Computed values

Within r2SCAN+rVV10, single K atom on S-deficient freestanding monolayer 1H-WS2, two neighbouring S atoms removed from the top surface (initial adsorption site, atom arriving from below) is found to have a Bader charge of K of 0.88 e, a K magnetic moment (Hirshfeld) of 0.01 μ_B, a M_tot of 1 μ_B, a r_min(K–S) of 3.40 Å and a r_min(K–W) of 3.72 Å.